Calculated properties

Y2BiO2 (I4/mmm), +3% uniaxial strain along [100]
functional: r2SCAN meta-GGA
calculated energy gap: 0.00 eV
experimental value: unstrained Y2BiO2 (I4/mmm): band gap 0 eV (a metal, no gap)

B2Ga2Al3As7 (R3m)
functional: HSE06 hybrid DFT
calculated smallest direct gap: 0.954 eV

La4As (Pm-3m)
functional: DFT-LDA
density of states N(E) averaged over approximately E_F ± 0.2 eV: 1.799 states/eV per atom

Ni6In5Sn (R32), +1.5% shear strain between [0001] and [1-100]
functional: HSE03
calculated energy gap: 0.00 eV

K2BaTa2O7 (I4/mmm), at 16 GPa
functional: r2SCAN meta-GGA
cell volume per atom: 13.2 Å^3/atom

manganese carbodiimide (R-3m)
functional: PBEsol+DMFT
highest long-lived on-site d-electron moment in the paramagnetic (PM) phase: 4.765 μ_B
largest equal-time local magnetic moment of any d shell: 4.790 μ_B

Cu2AuSn2 (P3m1), at 3 GPa
functional: PET-OMat-S (machine-learned potential)
remark: without LO-TO splitting
highest-frequency Γ mode without LO–TO splitting: 195 cm⁻¹

HfVS2Te2 (P-3m1)
functional: r²SCAN+rVV10
magnetic moment per atom: 0.22 μB/atom

Ti2PtAgAl2 (P-6m2)
functional: r2SCAN meta-GGA
cell volume per atom: 15.8 Å^3/atom

Ta2W2Ag (I4/mmm)
functional: DFT (PBEsol)
remark: without LO-TO splitting
highest-frequency Γ mode without LO–TO splitting: 192 cm⁻¹

BaSb2Bi (C2/m)
functional: r2SCAN meta-GGA
mass density: 6.530 g/cc
mean nearest-neighbor separation: 3.038 angstrom
unit-cell edge length a: 13.05 angstrom
cell parameter along the b axis: 8.925 angstrom
lattice parameter c: 5.558 angstrom
conventional unit cell angle β: 112.0 °

kesterite copper manganese tin sulfide, on the lattice of Cu2MgSnS4
functional: r2SCAN meta-GGA
calculated energy gap: 0.17 eV
experimental value: unstrained Cu2MnSnS4 (stannite, I-42m): band gap 1.59 eV (direct)

In4GaAl3Sb8 (P-4m2)
functional: r2SCAN meta-GGA
m_e*: 0.05 m_e

LaYMo2N6 (Amm2), -2.25% biaxial strain in the (010) plane
functional: r2SCAN meta-GGA
remark: without LO-TO splitting
highest-frequency Γ mode without LO–TO splitting: 955 cm⁻¹

BaMg2AgGa (I4mm)
functional: PET-MAD-S 1.6 (machine-learned potential)
E_form: -0.31 eV per atom

Cd4Hg2S3TeSe2 (Cm)
functional: SG4
lowest zone-center optical phonon frequency (negative if imaginary): 21.32 cm⁻¹

La3CuAl3Si2 (P-62m)
functional: DFT (PBEsol)
electron-phonon resistivity at 300 K: 86.5 uOhm cm

Ba3SrZn2As2Sb2 (Pm)
functional: DFT (PBEsol)
remark: doubtful: the gap is so narrow that the bands may be inverted
m_e*: 0.25 m_e

scandium(III) selenide (C2/m)
functional: PET-OMat-S (machine-learned potential)
E_form: -1.70 eV per atom

HfSi2C3 (P3m1)
functional: WC
hole conductivity effective mass (directional harmonic mean): 0.466 m_e

WMoGe2Si2 (Amm2)
functional: DFT (PBEsol)
cell volume per atom: 14.1 Å^3/atom

Ta2VB4 (Immm)
functional: SevenNet-l3i5 (machine-learned potential)
shear modulus (VRH average): 142.4 GPa
E_VRH: 367.2 GPa
Poisson's ratio (Hill): 0.290
polycrystalline longitudinal elastic wave velocity v_l: 6.650 km/s
transverse sound velocity v_t of the polycrystalline aggregate: 3.619 km/s
Debye temperature from elastic wave velocities: 558.8 K

SrGeS2 (R-3m)
functional: vdW-DF2
lowest zone-center optical phonon frequency (negative if imaginary): -61.62 cm⁻¹

Ag2CuAl (Pmmm)
functional: r2SCAN meta-GGA
cell volume per atom: 15.2 Å^3/atom

LiCd2GaTe4 (I-42m)
functional: DFT (PBEsol)
remark: without LO-TO splitting
highest-frequency Γ mode without LO–TO splitting: 309 cm⁻¹

Cd2ZrO4 (Pbam)
functional: r²SCAN+D3(BJ)-ATM
cell volume per atom: 12.9 Å^3/atom

CrCo2Zn (Fm-3m)
functional: DFT (PBEsol)
magnetic moment per atom: 0.52 μB/atom

Ba2Cu3O5 (Cmmm)
functional: r2SCAN meta-GGA
lowest zone-center optical phonon frequency (negative if imaginary): 54.89 cm⁻¹

W (Im-3m), -0.5% uniaxial strain along [111]
functional: DFT (PBEsol)
basal-plane ρλ: 7.850 10⁻¹⁶ Ω m²
out-of-plane (c-axis) ρλ product: 7.833 10⁻¹⁶ Ω m²
E(ε) − E(0): 0.421 meV/atom
uniaxial stress (+ tensile, − compressive): -1.881 GPa

Rh3Ga2Al (P4/mmm)
functional: HSE06 hybrid DFT
bulk modulus B_0: 215 GPa

NaHSe (P21/m)
functional: DFT (PBEsol)
ε_s: 8.6

YRhC2 (Amm2), -2% uniaxial strain along [010]
functional: DFT (PBEsol)
density of states N(E) averaged over approximately E_F ± 0.2 eV: 0.206 states/eV per atom
E(ε) − E(0): 3.687 meV/atom
uniaxial stress (+ tensile, − compressive): -4.560 GPa